First-principles data

r²SCAN+rVV10 gives TiAsTe (#71) a modulus of elasticity in shear of 73 GPa and an E of 173 GPa.

r2SCAN predicts that pyrochlore Ti2Eu2O7 has a modulus of elasticity in shear of 103 GPa and an E of 261 GPa.

r2SCAN gives Pt15RuB16 (#8) a modulus of elasticity in shear of 53 GPa and an E of 147 GPa.

r²SCAN+rVV10 predicts that Sn16In31MoS16 (#3) has a modulus of elasticity in shear of 17 GPa and an E of 45 GPa.

r2SCAN predicts that GaCo5Mn4 (#12) has a modulus of elasticity in shear of 118 GPa and an E of 297 GPa.

r²SCAN+rVV10 gives Zn3K2S4 (#72) a modulus of elasticity in shear of 16 GPa and an E of 43 GPa.

r2SCAN predicts that GaZrHf2N (#63) has a modulus of elasticity in shear of 104 GPa and an E of 258 GPa.

PBEsol gives AlMgSc3 (#63) a modulus of elasticity in shear of 42 GPa and an E of 104 GPa.

r²SCAN+rVV10 gives Pd7Mg12Sr2 (#174) a modulus of elasticity in shear of 23 GPa and an E of 62 GPa.

PBEsol gives Hg3Li (#194) a modulus of elasticity in shear of 13 GPa and an E of 35 GPa.

r²SCAN+rVV10 predicts that MgCdPo2 (R3m) has a modulus of elasticity in shear of 11 GPa and an E of 30 GPa.

r2SCAN gives GdFeNi4 (Cmmm) a modulus of elasticity in shear of 73 GPa and an E of 188 GPa.

r²SCAN+rVV10 gives ordered Ga0.25Al0.75N (#6) a modulus of elasticity in shear of 127 GPa and an E of 316 GPa.

r²SCAN+rVV10 predicts that RuCr8 (#139) has a modulus of elasticity in shear of 122 GPa and an E of 282 GPa.

r²SCAN+rVV10 predicts that orthorhombic silicon disulfide has a modulus of elasticity in shear of 8 GPa and an E of 21 GPa.

r2SCAN gives MoZrN (#129) a modulus of elasticity in shear of 145 GPa and an E of 366 GPa.

r²SCAN+rVV10 predicts that Ca3BO3As (#194) has a modulus of elasticity in shear of 50 GPa and an E of 122 GPa.

r²SCAN+rVV10 predicts that BiCoTi (#216) has a modulus of elasticity in shear of 64 GPa and an E of 167 GPa.

r2SCAN predicts that eta-Fe3Nb3N (#227) has a modulus of elasticity in shear of 117 GPa and an E of 297 GPa.

r²SCAN+rVV10 gives In5P3Te3 (#25) a modulus of elasticity in shear of 23 GPa and an E of 60 GPa.

r²SCAN+rVV10 gives rock-salt calcium telluride a modulus of elasticity in shear of 27 GPa and an E of 68 GPa.

r2SCAN gives Sc6SbSe5 (C2/m) a modulus of elasticity in shear of 44 GPa and an E of 112 GPa.

r²SCAN+rVV10 predicts that ScLiBr4 (#10) has a modulus of elasticity in shear of 11 GPa and an E of 27 GPa.

r2SCAN predicts that Sn3Pb3Y10 (#189) has a modulus of elasticity in shear of 46 GPa and an E of 112 GPa.

r²SCAN+rVV10 predicts that Gd2K2Sb2Se9 (#12) has a modulus of elasticity in shear of 18 GPa and an E of 46 GPa.

r²SCAN+rVV10 predicts that RuGa15Bi8P8 (C2) has a modulus of elasticity in shear of 32 GPa and an E of 83 GPa.

r2SCAN predicts that ZrAuZn4 (I-4m2) has a modulus of elasticity in shear of 30 GPa and an E of 82 GPa.

r2SCAN gives GdCl3 (gadolinium(III) chloride) (#63) a modulus of elasticity in shear of 13 GPa and an E of 32 GPa.

r²SCAN+U gives PrFe3B4O12 (#155) a modulus of elasticity in shear of 56 GPa and an E of 151 GPa.

r²SCAN+rVV10 gives In32P31N (#215) a modulus of elasticity in shear of 34 GPa and an E of 88 GPa.

r2SCAN gives IrB2 (iridium diboride) (#59) a modulus of elasticity in shear of 107 GPa and an E of 286 GPa.

r²SCAN+rVV10 predicts that ZrTiTe4 (P2/m) has a modulus of elasticity in shear of 20 GPa and an E of 49 GPa.